Calculated properties

formula; symmetry; theory; result
Sr3Mg2Cu2P4; P-3m1; DFT-r2SCAN; "average on-site force constant of Sr 80 N/m; average on-site force constant of Mg 108 N/m; average on-site force constant of Cu 67 N/m; average on-site force constant of P 114 N/m"
Mn₃Al₂Si₃O₁₂; #230; r2SCAN+U; "average on-site force constant of Mn 121 N/m; average on-site force constant of Al 315 N/m; average on-site force constant of Si 711 N/m; average on-site force constant of O 304 N/m"
Th₃Sb₄ (thorium antimonide); #220; r2SCAN+rVV10; "average on-site force constant of Th 121 N/m; average on-site force constant of Sb 106 N/m"
YCoGe (yttrium cobalt germanide); #62; DFT-r2SCAN; "average on-site force constant of Y 126 N/m; average on-site force constant of Co 99 N/m; average on-site force constant of Ge 137 N/m"
AlAsTe; #29; DFT-r2SCAN; "average on-site force constant of Al 96 N/m; average on-site force constant of As 149 N/m; average on-site force constant of Te 116 N/m"
Li₈CoO₆ (lithium cobalt oxide); #185; r2SCAN+U; "average on-site force constant of Li 86 N/m; average on-site force constant of Co 477 N/m; average on-site force constant of O 181 N/m"
ErOF; R-3m; DFT-r2SCAN; "average on-site force constant of Er 251 N/m; average on-site force constant of O 204 N/m; average on-site force constant of F 107 N/m"
CdZnTe₂ (cadmium zinc telluride); #122; r2SCAN+rVV10; "average on-site force constant of Cd 79 N/m; average on-site force constant of Zn 84 N/m; average on-site force constant of Te 116 N/m"
Ag₃NbS₄ (silver niobium sulfide); #215; r2SCAN+rVV10; "average on-site force constant of Ag 68 N/m; average on-site force constant of Nb 360 N/m; average on-site force constant of S 146 N/m"
Mg14NiMnO16; Pmmm; r2SCAN+U; "average on-site force constant of Mg 186 N/m; average on-site force constant of Ni 213 N/m; average on-site force constant of Mn 200 N/m; average on-site force constant of O 194 N/m"
ScAl₂CON; #166; DFT-r2SCAN; "average on-site force constant of Sc 229 N/m; average on-site force constant of Al 300 N/m; average on-site force constant of C 273 N/m; average on-site force constant of O 220 N/m; average on-site force constant of N 309 N/m"
Lu₂CAt₂; #164; r2SCAN+rVV10; "average on-site force constant of Lu 132 N/m; average on-site force constant of C 102 N/m; average on-site force constant of At 83 N/m"